LDA run on hexagonal potassium bismuthide (space group P6_3/mmc, #194), Se-for-Bi substitution, 1/6 substitution (remark: doubtful) finished: M_tot per cell = 0.003 μ_B, largest local spin magnetic moment μ_spin = 0.000 μ_B
r2SCAN run on SrPtH4 (space group Immm), neutral H vacancy, 36-atom cell (remark: doubtful) finished: M_tot per cell = 1 μ_B